DFT results

We ran r²SCAN ΔSCF on r²SCAN+rVV10 geometries on a C atom (in C9H24N3Zr; bonded to 3 H and N; 3.9 Å above the adsorbate-free surface's top heavy atom; one of 2 alike) of the adsorbed product of the step O-H* + Zr(NEtMe)4 → O-Zr(NEtMe)3* + HNEtMe on hydroxylated α-cristobalite SiO2(101) (single silanols, 4.9 OH/nm²) (adsorption density 0.61 nm⁻²) (remark: its lab check passed, but had no case like this; the product may have lower forms) and found that its BE(C 1s) relative to E_vac of the surface prior to adsorption (single-line experimental calibration) is 290.66 eV.